First-principles data

(0001) surface of β-Si3N4 covered by 6.0 NH2 and 6.0 NH per nm², reaction N-SiH2(NEt2)* + NH2 → N-SiH(NH2)(NEt2)* + H (ligand's substitution by a radical; following N-H* + SiH2(NEt2)2 → N-SiH2(NEt2)* + HNEt2; the grafted Si is bonded to one NH of the surface), 1.50 nm² cell; HSE06-D3(BJ)//r2SCAN+rVV10 with a CCSD(T) cluster correction (remark: not checked against measurements; a barrierless path may exist; a higher saddle may lie on the way; a lower path may exist; an electron probably moves on adsorption; the surface has already gained unpaired spins); surface reaction barrier from the adsorbed reactant, E_act: 0.59 eV
H interstitial in amorphous In-Hf-O (In:Hf = 5:1); HSE06 (relaxed in HSE06) (remark: a learned potential made the glass; not checked against measurements; some of its traps are shallow in r2SCAN, and may ionise in a larger cell); s.d. over sites of ΔE(hydride → OH next to two trapped electrons) for q = -1: 0.40 eV
Ta4N5 in No. 87, boron trapped by the nitrogen vacancy, the lowest of the inequivalent N sites, B next to 5 Ta; PBEsol on rescaled r2SCAN geometries (remark: not checked against measurements); E_b of interstitial B to the vacancy (no ZPE, E_b > 0 for attraction): 3.17 eV; energy released when the vacancy captures an interstitial B atom (positive if exothermic, with r²SCAN zero-point correction): 3.18 eV
YAl in Cmcm, randomly placed Al atoms on Y sites, 6.2 per 100 lattice sites, or 12% of the Y sites; GGA-PBEsol (remark: even the perfect host changes shape in PBEsol, so it may not keep this structure; the lattice partly rebuilt itself on relaxing; a cell changed shape, which a film might not allow); ρ: 3.94 g/cm³; ΔV/V_0 vs. the defect-free crystal with equal site count (uncertainty ≥ 0.5 percentage points): -7.7 %
amorphous oxide of In and Ga in the atomic ratio 1:5, O atom (bonded to 3 Ga at 1.83 to 2.04 Å) (the higher in coupling of 2 such), defect-free, quenched sample 3; r2SCAN with semicore states (remark: such values missed their lab check; a learned potential made the glass); nuclear quadrupole coupling constant C_Q of ¹⁷O: 6.03 MHz
SiMe3(NMe2) adsorbed on bare tetragonal SrTiO3(001), SrO-ended, coverage 0.83 per nm², intact; rev-vdW-DF2//r2SCAN+rVV10 (remark: not checked against measurements; the real surface's reconstruction is left out); electronic adsorption energy ΔE_ads, exothermic negative: -0.88 eV
rocksalt MgO, native O interstitial, charge +1, C2h symmetry, local vibrational mode: the only one, mainly a stretch of O-O; r²SCAN (remark: its lab check passed, but had no case like this); harm. freq.: 1106 1/cm; harmonic LVM frequency with the defect's ¹⁶O replaced by ¹⁸O: 1076 1/cm; ω_harm (¹⁶O → ¹⁸O at an O 1.36 Å from the defect O): 1076 1/cm
acetylacetonate complex Rh(acac)(CO)2* splitting into Rh(acac)(CO)* and CO* on Rh(211) precovered to 4.5 Si per nm², 1.78 nm² cell, acac: acetylacetonate; harmonic transition-state theory on RPBE//rev-vdW-DF2 (remark: may be too fast, as any rise to the separated fragments isn't counted); 200 °C forward rate constant, log10(k/s⁻¹): 3.1; 300 °C forward rate constant, log10(k/s⁻¹): 4.6; 400 °C forward rate constant, log10(k/s⁻¹): 5.7; log10 of the reactive sticking coefficient at 300 °C: -8.6
fluorinated α-Al2O3 (0001) surface with an F coverage of 15.3 nm⁻², reaction Al(NH2)* + 2 F* → Al vacancy + AlF2(NH2)(g) at a top Al atom (originally bonded to 3 O and 3 F), 1.37 nm² cell; ωB97M-V//r2SCAN+rVV10 (remark: not checked against measurements); energy cost of releasing the etch product from the surface into the gas phase: 4.77 eV
amorphous In-Ga oxide (In:Ga = 2:1), In atom (bonded to 5 O; to 6 O without the defect; 2.28 Å from the defect) at an O vacancy (charge 0; the missing O was bonded to 4 In; nearest metals In at 1.8 Å, In at 2.1 Å, In at 2.3 Å, In at 2.7 Å and Ga at 3.7 Å); HSE06 on r2SCAN geometries (remark: such values missed their lab check, which had only other elements; a learned potential made the glass); ¹¹⁵In NMR quadrupolar coupling parameter C_Q: 193 MHz
Sc/V co-doped tetragonal Hf0.5Zr0.5O2 (P42/nmc) with 9.38% Sc and 9.38% V on the cation sites, stress-free, one quasi-random Hf13Zr13Sc3V3O64 cell; r2SCAN+rVV10 (remark: this method missed its lab check); energy referenced to the polar Pca21 structure: -19.0 meV per formula unit
bare GaAs(110) surface, N atom (bonded to 2 C and Hf; one of 2 alike) of intact adsorbed Hf(NMe2)4, coverage 0.74 per nm²; HSE06 ΔSCF on r2SCAN+rVV10 geometries (remark: not checked against measurements); N 1s ΔBE (ref.: N bound to 2 C and 1 Hf in gaseous Hf[N(CH3)2]4): 0.14 eV
wurtzite GaN in No. 186, Ga-site Li paired with the Li interstitial, charge +1, spin 1, about Cs symmetry, nucleus: N with 3 Ga at 1.94 to 1.98 Å and 1 Li at 1.96 Å, with the most spin, mean of 2 alike; PBEsol on HSE06 geometries; ¹⁴N isotropic hyperfine coupling constant: 6.30 MHz; ¹⁴N dipolar HFCC A_dip (A∥ = A_iso + 2A_dip): 10.2 MHz; ¹⁴N quadrupole coupling constant e²qQ/h: 1.24 MHz; net unpaired spin inside the atomic Voronoi polyhedron: 0.454 electrons
a shorted capacitor of polar (Pca21) Hf0.5Zr0.5O2 (001) between Ti-ended TiN(111) electrodes, 8 cation planes thick, ordered alloy, rock-salt TiN strained to fit the film, single domain, polarization counted from cubic fluorite, with Ga in place of all the outermost cations and 1/2 O removed for each outermost cation at its top interface, polarized toward the top interface, at the interface that the polarization points away from; r2SCAN+rVV10 (remark: not checked against measurements; an interface reacted); density of atomic contacts across the interface between film-side Hf and electrode-side Ti: 13.9 per nm²; d_min(Hf_film–Ti_electrode): 2.95 Å; ⟨d⟩ of Hf(film)–Ti(electrode) contacts: 3.47 Å
amorphous InGaZnO_x (In/Ga/Zn molar ratio 3/1/2), O atom (bonded to 2 In and 2 Ga; 3.34 Å from the defect) at an O vacancy with one H 3.6 Å away (charge -1; as H on metal; the missing O was bonded to 3 In and 1 Ga; the metals nearest to the vacant site are Zn at 1.5 Å, Ga at 1.6 Å, In at 2.5 Å, Zn at 2.8 Å and Zn at 3.5 Å); r²SCAN (remark: such values missed their lab check; a learned potential made the glass; it may ionize in a larger cell; metals trap two of the electrons, and in HSE06 such forms are almost never as stable as charge +1; the sign means little, as η is near 1); nuclear quadrupole coupling constant C_Q of ¹⁷O: -1.21 MHz; EFG asymmetry parameter η: 0.95
a free-standing (0001) film of 7 cation layers cut from wurtzite (P63mc) ZnO, 2×2 cell, with 2 × (OH⁻ added on the positive face and H⁺ added on the negative face), doped with 1 Be for Zn per 36 Å² cell, dopants in the outermost cation layer at the polarization's positive face; PBEsol on r2SCAN+rVV10 geometries (remark: not checked against measurements); solution energy (taking up wurtzite BeO and giving off wurtzite ZnO): 0.537 eV per Be